{"compound": "β-Si3N4 (0001) facet functionalized with OH at 6.0/nm² and NH at 6.0/nm²", "system": "C atom (bonded to H, 2 C and Mg; one of 10 alike) of intact adsorbed MgCp2, areal coverage of 0.67 per square nanometer", "method": "PBEsol ΔSCF on r²SCAN+rVV10 geometries", "remark": "not checked against measurements; the surface is metastable, as it has a lower form", "C 1s binding energy shift relative to C bonded to H, 2 C and Mg in gas-phase MgCp2 [eV]": -1.12}
{"compound": "the reaction Co(tmeda)(C2H4)* → Co(tmeda)* + C2H4* on Co(0001)", "system": "tmeda: tetramethylethylenediamine", "method": "harmonic transition-state theory on optB88-vdW//rev-vdW-DF2", "remark": "the same calculation in rev-vdW-DF2 missed its lab check on barriers", "log₁₀ of the forward rate constant k_f (s⁻¹) at 200 °C": 12.2, "log₁₀ of the forward rate constant k_f (s⁻¹) at 300 °C": 12.3, "log₁₀ of the forward rate constant k_f (s⁻¹) at 400 °C": 12.3, "log10(k_rev/s⁻¹) at 300 °C, per site at unit coverages": 6.9}
{"compound": "pristine AlN (10-10) facet", "system": "Si atom (bonded to H and 3 Cl, and to N of the surface) of intact adsorbed SiHCl3, areal coverage of 1.08 per square nanometer", "method": "PBEsol ΔSCF on r²SCAN+rVV10 geometries", "remark": "its lab check passed, but had no case like this; partly dissociated, with a bond stretched by over 18%; at best metastable, as a reacted form is lower", "E_B(Si 2p3/2) (adsorbate-free surface E_vac = 0, calibrated to one experimental line) [eV]": 107.78}
{"compound": "substitutional Ga on the Ti site in amorphous Ti35Al15N50", "system": "site-averaged", "method": "RPBE on r²SCAN geometries", "remark": "not checked against measurements; a learned potential made the glass; some hops don't start from their lowest state; only 2 sites gave a value; sites were chosen for an easy hop of the host's atom", "E_m (hop into adjacent Ti vacancy) [eV]": 0.39}
{"compound": "diamond cubic Si", "space_group": "Fd-3m", "system": "Au on Si's site next to interstitial vanadium (V, which isn't a vacancy), net spin 2 μB at charge 0 and 3 μB at charge -1", "method": "HSE06", "remark": "such energies were too low in their lab check", "vertical photoluminescence energy for electron capture at charge 0 [eV]": 0.29, "vertical optical transition energy for electron ionization at q = -1 [eV]": 0.50, "E_em for hole capture at q = -1 (vertical, if radiative) [eV]": 0.64, "E_opt (vertical), hole photoionization to the valence band from charge 0 [eV]": 0.85}
{"compound": "adsorbate-free Ir(111)", "system": "Cl atom (bonded to Ge, and to Ir of the surface; one of 3 alike) of intact adsorbed GeCl4, areal coverage of 0.98 per square nanometer", "method": "RPBE ΔSCF on r²SCAN+rVV10 geometries", "remark": "its lab check passed, but had no case like this; partly dissociated, with a bond stretched by over 18%; at best metastable, as a reacted form is lower", "BE(Cl 2p3/2) relative to the Fermi edge with single-line experimental calibration [eV]": 197.91}
{"compound": "monoclinic gallium sesquioxide", "system": "Sn–Zn complex (Sn_{Ga}–Zn_{Ga}), charge +1, spin 1/2, on the Ga site with 4 O at a mean 1.84 Å and the Ga site with 6 O at a mean 2.00 Å, about Cs symmetry, nucleus: Ga with 6 O at 1.88 to 2.10 Å, 4.36 Å from the atom with the most spin, mean of 2 alike", "method": "r²SCAN on HSE06 geometries", "remark": "the isotropic part lacks core polarization; in a test radical the isotropic part was over 25% off the all-electron value", "⁶⁹Ga isotropic hyperfine coupling [MHz]": -7.29, "⁶⁹Ga anisotropic hyperfine parameter b (A∥ = a + 2b) [MHz]": 0.61}
{"compound": "N vacancy with added H near the Al2O3/GaN(0001) interface", "system": "at a depth of 6.2 Å in GaN, measured from interface 2 between its N face (000-1) and Al2O3", "method": "r²SCAN", "remark": "one site in one model; shallow levels aren't counted; the passivant doesn't stay bonded at the defect", "thermodynamically stable charge state for E_F at the GaN valence band maximum [e]": 2, "stable charge state at the CBM of GaN [e]": 0.00}